We ran r2SCAN+rVV10 on cubic Nb3Pt (100) grown on 4H SiC (11-20) and found that its d_min (film–substrate) is 2.03 Å and its interface dipole is -1.28 eV.
When cubic HoTe (100) grown on orthorhombic InPO4 (112) is calculated with r2SCAN+rVV10, the d_min (film–substrate) is 2.06 Å and the interface dipole is -1.53 eV.
When hexagonal Ti2AlC (0001) grown on cubic CuBr (110) is calculated with r2SCAN+rVV10, the d_min (film–substrate) is 2.52 Å and the interface dipole is 0.53 eV.
We ran r2SCAN+rVV10 on I4/mmm TiAl3(101) on R3m InSe(0001) and found that its d_min (film–substrate) is 2.39 Å and its interface dipole is -0.71 eV.
When cubic C (111) grown on trigonal B2O3 (01-11) is calculated with r2SCAN+rVV10, the d_min (film–substrate) is 1.40 Å.
We ran r2SCAN+rVV10 on orthorhombic Cr3C2 (001) grown on cubic PbTiO3 (100) and found that its d_min (film–substrate) is 1.97 Å and its interface dipole is 0.85 eV.
When α-MoB (001) grown on stannite Cu2CdSnTe4 (001) is calculated with r2SCAN+rVV10, the d_min (film–substrate) is 2.07 Å and the interface dipole is -0.13 eV.
We ran r2SCAN+rVV10 on hexagonal Ni3N (10-11) grown on tetragonal RbN3 (112) and found that its d_min (film–substrate) is 1.89 Å and its interface dipole is 1.73 eV.
We ran r2SCAN+rVV10 on C49 ZrSi2 (010) grown on orthorhombic OsAs2 (010) and found that its d_min (film–substrate) is 2.61 Å and its interface dipole is -1.33 eV.
When monoclinic CuAl (001) grown on tetragonal CaHCl (001) is calculated with r2SCAN+rVV10, the d_min (film–substrate) is 2.48 Å and the interface dipole is 1.00 eV.
We ran r2SCAN+rVV10 on Fm-3m Au(100) on Fddd Sc2S3(001) and found that its d_min (film–substrate) is 2.51 Å and its interface dipole is 0.76 eV.
We ran r2SCAN+rVV10 on P4/mmm TiAl(110) on Pnnm RuP2(101) and found that its d_min (film–substrate) is 2.44 Å and its interface dipole is -0.75 eV.
When cubic CoSi2 (111) grown on hexagonal perovskite Ba5Nb4O15 (0001) is calculated with r2SCAN+rVV10, the d_min (film–substrate) is 3.29 Å and the interface dipole is 0.81 eV.
We ran r2SCAN+rVV10 on cubic ZrC (100) grown on monoclinic SrSiO3 (11-1) and found that its d_min (film–substrate) is 1.97 Å and its interface dipole is 0.05 eV.
When cubic CoSi2 (111) grown on trigonal CaO2H2 (0001) is calculated with r2SCAN+rVV10, the d_min (film–substrate) is 2.85 Å and the interface dipole is 0.70 eV.
We ran r2SCAN+rVV10 on cubic NiAl (111) grown on rhombohedral RbSmO2 (0001) and found that its d_min (film–substrate) is 3.31 Å and its interface dipole is 2.74 eV.